Simulation summary

* a free-standing (111) film of 3 cation layers cut from cubic P-43m HfO2, bare, held to its symmetry: r²SCAN+rVV10 (remark: not checked against measurements; keeps its phase only while its symmetry is held) separation of cation layers 1 and 2 (layer 1 at the face with the higher vacuum level) 2.873 Å, separation of cation layers 2 and 3 (layer 1 at the face with the higher vacuum level) 2.873 Å